Simulation summary

According to rev-vdW-DF2, gamma-nitrogen (remark: doubtful) has a hole eff. mass (directional harmonic avg.) of 5.039 m_0.